Simulation summary

C16H18O2 [P21/c]; r2SCAN+rVV10; ΔE_f: -0.14 eV/atom
MnFeAs [P6̄2m]; DFT (r2SCAN); ΔE_f: -0.21 eV/atom
SrMg5Ga2 [Immm]; DFT (r2SCAN); ΔE_f: -0.24 eV/atom
RbTl₂PuI₆ [R3]; r2SCAN+rVV10; ΔE_f: -1.17 eV/atom
SmGdO₂Cl₂ [P4mm]; DFT (r2SCAN); ΔE_f: -3.40 eV/atom
Mg4Pd2CuAu [R-3m]; DFT (r2SCAN); ΔE_f: -0.53 eV/atom
TiRuPt [Cm]; DFT (r2SCAN); ΔE_f: -0.73 eV/atom
MnNpO₄(OH)₂ [P1̄]; DFT (r2SCAN); ΔE_f: -1.99 eV/atom
Sc₃CuZn₃ [Imm2]; DFT (r2SCAN); ΔE_f: -0.32 eV/atom
NbVW₁₄ [Cmmm]; DFT (r2SCAN); ΔE_f: -0.04 eV/atom
V₄Ir₂CN [P3̄m1]; DFT (r2SCAN); ΔE_f: -0.78 eV/atom
Lu(TeO₃)F [P2₁/m]; DFT (r2SCAN); ΔE_f: -2.63 eV/atom